| Crystal | Symmetry | System | observed | Method | Remark | Result |
|---|---|---|---|---|---|---|
| MnFeGaAs | No. 4 | - | - | LDA | - | near-Fermi-level density of states (DOS, window half-width ≈ 0.2 eV) 0.666 states/eV per atom; spin polarization around the Fermi energy -57.63 %; maximum site-projected spin moment 2.113 μ_B |
| Hf<sub>2</sub>TiCN<sub>2</sub> | No. 44 | - | - | PBE | - | near-Fermi-level density of states (DOS, window half-width ≈ 0.2 eV) 0.325 states/eV per atom |
| Li<sub>2</sub>Ga(010) surface | No. 63 | film 9.4 angstroms in thickness | - | PBEsol | doubtful | near-Fermi-level density of states (DOS, window half-width ≈ 0.2 eV) 0.443 states/eV per atom |
| ordered Hf<sub>0.5</sub>Ti<sub>0.5</sub>Si(100) surface | No. 31 | film 9.2 angstroms in thickness | - | vdW-DF-cx | - | near-Fermi-level density of states (DOS, window half-width ≈ 0.2 eV) 0.468 states/eV per atom |
| rhombohedral Bi | R-3m | (10-11) surface, 14.8 Å film | - | PBEsol | doubtful | near-Fermi-level density of states (DOS, window half-width ≈ 0.2 eV) 0.178 states/eV per atom |
| TiTaRu<sub>2</sub>(110) surface | No. 123 | film 6.5 angstroms in thickness | - | AM05 | doubtful | near-Fermi-level density of states (DOS, window half-width ≈ 0.2 eV) 0.756 states/eV per atom |
| black As | - | - | - | r²SCAN+D4 | - | near-Fermi-level density of states (DOS, window half-width ≈ 0.2 eV) 0.013 states/eV per atom |
| Au3CuSn4 | C2/m | (100) surface, 5.4 Å film | - | revPBE+D3(BJ) | - | near-Fermi-level density of states (DOS, window half-width ≈ 0.2 eV) 0.484 states/eV per atom |
| zinc-blende InBi(110) surface | - | film 19.4 angstroms in thickness | - | PBE | doubtful | near-Fermi-level density of states (DOS, window half-width ≈ 0.2 eV) 0.062 states/eV per atom |
| PtCu<sub>2</sub>(001) surface | No. 139 | film 14.7 angstroms in thickness | - | LDA | - | near-Fermi-level density of states (DOS, window half-width ≈ 0.2 eV) 0.405 states/eV per atom |
| TiNbC<sub>2</sub>(110) surface | No. 123 | film 4.4 angstroms in thickness | - | PBE | - | near-Fermi-level density of states (DOS, window half-width ≈ 0.2 eV) 0.374 states/eV per atom |
| ordered Zr<sub>0.5</sub>Ti<sub>0.5</sub>PCl | No. 25 | - | - | r2SCAN | - | near-Fermi-level density of states (DOS, window half-width ≈ 0.2 eV) 0.107 states/eV per atom |
| rock-salt TiN | No. 225 | - | - | PW91 | - | near-Fermi-level density of states (DOS, window half-width ≈ 0.2 eV) 0.409 states/eV per atom; ⟨v<sub>F</sub>⟩ 7.215 10⁵ m/s |
| FeCo<sub>2</sub> | No. 164 | - | - | PW91 | - | near-Fermi-level density of states (DOS, window half-width ≈ 0.2 eV) 0.982 states/eV per atom; ⟨v<sub>F</sub>⟩ 3.106 10⁵ m/s; spin polarization around the Fermi energy -63.53 %; maximum site-projected spin moment 2.509 μ_B |
| Fe<sub>3</sub>Ni<sub>2</sub> | No. 12 | - | Fe0.6Ni0.4 (alloy, Fm-3m): ordered moment = 2.44 μB (polycrystal, for Fe, 298 K, disordered, neutron scattering) | PBEsol | - | near-Fermi-level density of states (DOS, window half-width ≈ 0.2 eV) 1.093 states/eV per atom; spin polarization around the Fermi energy -46.15 %; maximum site-projected spin moment 2.507 μ_B |
| 1H-CaAlSi(11-20) surface | No. 187 | film 4.2 angstroms in thickness | - | PBEsol | - | near-Fermi-level density of states (DOS, window half-width ≈ 0.2 eV) 1.149 states/eV per atom |
| PtCu<sub>4</sub>(001) surface | No. 71 | film 6.6 angstroms in thickness | - | r2SCAN | - | near-Fermi-level density of states (DOS, window half-width ≈ 0.2 eV) 0.427 states/eV per atom |
| Ni<sub>2</sub>TlS<sub>2</sub>(101) surface | No. 139 | film 7.1 angstroms in thickness | - | PBEsol | - | near-Fermi-level density of states (DOS, window half-width ≈ 0.2 eV) 0.956 states/eV per atom |
| L10 NiFe | No. 123 | - | Fe0.5Ni0.5 (alloy, Fm-3m): ordered moment = 2.54 μB (single crystal, for Fe, 300 K, disordered, neutron scattering) | RPBE | - | near-Fermi-level density of states (DOS, window half-width ≈ 0.2 eV) 0.600 states/eV per atom; ⟨v<sub>F</sub>⟩ 4.705 10⁵ m/s; spin polarization around the Fermi energy -36.68 %; maximum site-projected spin moment 2.585 μ_B |
| RuCo<sub>5</sub>(001) surface | No. 10 | film 12.4 angstroms in thickness | - | PBE | - | near-Fermi-level density of states (DOS, window half-width ≈ 0.2 eV) 1.055 states/eV per atom; spin polarization around the Fermi energy -41.25 %; maximum site-projected spin moment 1.931 μ_B |
| Au3AgIn | P3m1 | - | - | LDA | - | near-Fermi-level density of states (DOS, window half-width ≈ 0.2 eV) 0.327 states/eV per atom |
| D022 NbAl<sub>3</sub>(100) surface | - | film 7.7 angstroms in thickness | - | rVV10+SOC | - | near-Fermi-level density of states (DOS, window half-width ≈ 0.2 eV) 0.596 states/eV per atom |
| C11b MoGe<sub>2</sub> | - | - | - | PBE | - | near-Fermi-level density of states (DOS, window half-width ≈ 0.2 eV) 0.254 states/eV per atom; ⟨v<sub>F</sub>⟩ 3.870 10⁵ m/s |
| ordered Hf<sub>0.5</sub>Zr<sub>0.5</sub> | No. 187 | - | - | PBE | - | near-Fermi-level density of states (DOS, window half-width ≈ 0.2 eV) 0.907 states/eV per atom; ⟨v<sub>F</sub>⟩ 3.112 10⁵ m/s |
| Nb<sub>2</sub>WMo<sub>2</sub> | No. 166 | - | - | PBEsol | - | near-Fermi-level density of states (DOS, window half-width ≈ 0.2 eV) 0.527 states/eV per atom |
| AuBi<sub>2</sub> | - | (111)-oriented film, ca. 8 Å thick, outermost bismuth exchanged for tin | - | LDA | doubtful | near-Fermi-level density of states (DOS, window half-width ≈ 0.2 eV) 0.307 states/eV per atom |
| TiNiSi<sub>4</sub>(11-20) surface | No. 166 | film 5.5 angstroms in thickness | - | PBE | - | near-Fermi-level density of states (DOS, window half-width ≈ 0.2 eV) 0.590 states/eV per atom |
| CoNiGeSi(110) surface | No. 99 | film 6.6 angstroms in thickness | - | LDA | - | near-Fermi-level density of states (DOS, window half-width ≈ 0.2 eV) 0.661 states/eV per atom |
| face-centered cubic Pt(111) surface | - | film 6.8 angstroms in thickness | - | PBE | - | near-Fermi-level density of states (DOS, window half-width ≈ 0.2 eV) 2.091 states/eV per atom |
| PdPt | - | (101) film, about 11 Å thick ({111} on the underlying cubic axes), with Au for the outermost Pd | - | LDA | doubtful | near-Fermi-level density of states (DOS, window half-width ≈ 0.2 eV) 1.609 states/eV per atom |
| Cd<sub>3</sub>In(010) surface | No. 71 | film 5.5 angstroms in thickness | - | PBEsol | - | near-Fermi-level density of states (DOS, window half-width ≈ 0.2 eV) 0.397 states/eV per atom |
| TiSi | Cmmm | - | - | LDA (VWN) | - | near-Fermi-level density of states (DOS, window half-width ≈ 0.2 eV) 0.597 states/eV per atom; ⟨v<sub>F</sub>⟩ 4.256 10⁵ m/s |